* TiGeO4 [#119], in the unit cell of TiSnO4: r²SCAN+D3(BJ)-ATM static dielectric constant 33
* BaRhO6I [#149], shear strain of +6.75% between the [11-20] and [0001] directions: r²SCAN+D3(BJ) static dielectric constant 11
* MgCaO2 [#160], at 4 gigapascals: AM05 static dielectric constant 7
* Cs2AlCl5 [#123]: PBEsol static dielectric constant 16
* NaLuO2 [#194], ε_[1-100] = +1%, uniaxial: r2SCAN static dielectric constant 14
* Cs3SO4F [#215]: PBEsol static dielectric constant 7
* CdBe4SSe4 [#119]: PBEsol static dielectric constant 9
* layered perovskite K2SrTa2O7, at 12 gigapascals: PBEsol (remark: doubtful: two programs disagree under PBEsol) static dielectric constant 31
* CdS [P42/mnm], -2.4% uniaxial strain along [110]: PBEsol (remark: doubtful) static dielectric constant 9; vs experimental value: unstrained CdS (P63mc): static permittivity 9.3
* BaSiN2 [#122], ε_biax = +0.8% in the (110) plane: SOGGA11 static dielectric constant 33
* Ga2ScAsS3 [#8]: r²SCAN+D3(BJ)-ATM (remark: doubtful) static dielectric constant 10
* BeZn2CdS4 [#111], in the unit cell of BeZn2CdSe4: r2SCAN static dielectric constant 11